First-principles data

[HSE06 on r²SCAN geometries] amorphous oxide with a metal composition of In:Ga:Zn = 4:2:3, In atom (bonded to 5 O; to 6 O without the defect; 2.16 Å from the defect) at an O vacancy with one H 3.5 Å away (charge -1; as H on metal; the missing O was bonded to 3 In and 1 Zn; the metals nearest to the vacant site are In at 1.9 Å, In at 2.2 Å, In at 2.2 Å, In at 2.4 Å and Zn at 2.9 Å) (remark: such values missed their lab check, which had only other elements; a learned potential made the glass; it may ionize in a larger cell; metals trap two of the electrons, and in HSE06 such forms are almost never as stable as charge +1): quadrupole coupling C_Q of ¹¹⁵In = -367 MHz
[HISS] a Ga dangling bond (backed by three N) with added NH2 near the interface of HfO2 on GaN(0001), 0.7 Å into the GaN from interface 1, the Ga face, (0001), of GaN against HfO2 (remark: one site in one model; a lower structure may be missing; the passivant also bonds to other atoms; its depth differs with its charge; the same calculation in HSE06 missed its lab check): transition level above valence band of GaN (+2/0) = 1.14 eV
[DFT-r2SCAN] amorphous indium zinc oxide with an atomic In:Zn ratio of 1:2, In atom (bonded to 4 O; 3.42 Å from the defect) at interstitial H (charge -1; as H on metal; nearest metals Zn at 1.6 Å, In at 2.2 Å, Zn at 2.4 Å, In at 3.1 Å and Zn at 3.1 Å) (remark: not checked against measurements; a learned potential made the glass; usually not the lowest form at this charge; without the cell's charged background, about 0.2 eV higher per unit of positive charge; with the core hole its sign may differ): initial-state In 1s binding-energy shift (relative to its element's mean in the defect-free film) = 0.40 eV, initial-state In 1s binding-energy shift (relative to the same atom without the defect) = 0.01 eV
[DFT-r2SCAN] aluminium nitride [F-43m, No. 216], under uniaxial tension along [100], all other stress components relaxed (remark: not checked against measurements; in r2SCAN an instability sets in before the peak): engineering tensile strain at the peak stress = 45 %
[harmonic transition-state theory on r²SCAN+rVV10//rev-vdW-DF2] elementary step HI* → H* + I* on F/Ir(111) (F precoverage 13.6 nm⁻²), surface cell area 1.03 nm² (remark: the same calculation in rev-vdW-DF2 missed its lab check on clean surfaces' barriers; an adsorbed state may be short-lived): log10 of the forward rate constant in s⁻¹ (200 °C) = 10.0, log10 of the forward rate constant in s⁻¹ (300 °C) = 10.5, log10 of the forward rate constant in s⁻¹ (400 °C) = 10.8
[rev-vdW-DF2] Q³ α-cristobalite SiO2(101) surface (4.9 SiOH nm⁻²), band of the antisymmetric C-H stretch of CH3 bonded to C (4 modes per cell) at the reacting site after the step O-H* + SiMe3(NEt2) → O-SiMe2(NEt2)* + CH4, cell area 1.6 nm² (remark: the product may have lower forms): mean length of the stretching bonds = 1.101 Å
[transition-state theory on r²SCAN+rVV10] organosilicate glass (SiCOH) with one methyl group to three Si (modelled as Si30C10O55H30), reaction Si-O + HBr → Si-Br + H-O of one molecule with one Si-O bond, at one 1.62 Å bond picked for a low transition state, with the attacked Si bonded to 4 O, and the leaving O to 2 Si at an angle of 122° to the bond (remark: not checked against measurements; the glass is a bond-switching model; may be several orders of magnitude too high; rough, as the saddle's unstable mode wasn't resolved; the attacked bond doesn't fully break; no tunnelling or back reaction): log10 of the rate constant in s⁻¹ (once the molecule is beside the bond, 25 °C) = -7.3, log10 of the rate per bond in s⁻¹ (in equilibrium with the gas at 1 bar, 25 °C) = -7.7
[r²SCAN+rVV10] bare (111) surface of cubic bixbyite In2O3, surface In atom (bonded to 5 O, and to F of the adsorbate; 1.2 Å below the adsorbate-free surface's top heavy atom; one of 2 alike) beside reacted WF6 (split into F5W (on In and O) and F (on In)), surface coverage 0.56 nm⁻² (remark: other products may be lower): shortest bond length In-O = 2.09 Å, longest bond length In-O = 2.25 Å, bond length In-F (to the adsorbate) = 2.29 Å
[rev-vdW-DF2] reaction HCOOH* → COOH* + H* on Ru(0001) precovered with 1.3 COD per nm², 1.59 nm² cell, cod: 1,5-cyclooctadiene (remark: this method missed its lab check on clean surfaces' barriers; the clean surface's cell may differ in width): energy of the transition state less that on the clean surface, both relative to the gas = 0.12 eV
[DD-PBE0 on HSE06 geometries] diamond cubic elemental silicon [Fd-3m, No. 227], pair made of the hydrogen interstitial and selenium on a lattice site, charge 0, spin 1/2, about C3v symmetry, nucleus: Si with 1 H at 1.53 Å and 3 Si at 2.33 Å, 4.59 Å from the atom with the most spin (remark: the cell is far too small for this state; the isotropic part lacks core polarization): isotropic ²⁹Si hyperfine coupling a = -32.1 MHz, axial ²⁹Si hyperfine coupling b (A∥ = a + 2b) = -0.08 MHz
[rev-vdW-DF2] bare Mo(110) surface, ordered monolayer of the phosphonic acid C11H26NO3P (R-PO(OH)2 → RPO3H* + ½ H2, R = 11-aminoundecyl), Γ = 4.77 molecules nm⁻², 1/cell (remark: this kind of calculation missed its lab check): monolayer thickness (from the uncoated surface's top atom to the molecules', not counting H) = 15.8 Å
[HSE06 on r²SCAN geometries] amorphous In-Ga oxide (In:Ga = 1:1), O atom (bonded to 2 In and 1 Ga; 3.80 Å from the defect) at an O vacancy holding one H (charge +1; as H on metal; the missing O was bonded to 3 Ga; nearest metals Ga at 1.7 Å, Ga at 2.0 Å, Ga at 2.3 Å, Ga at 3.3 Å and In at 3.5 Å) (remark: such values missed their lab check; a learned potential made the glass): quadrupole coupling C_Q of ¹⁷O = 5.21 MHz